crystal, symmetry, theory, volume [Å³/atom]
triclinic Gd2Ni(SO4)2(TeO3)2, P-1, r²SCAN+U, 13.8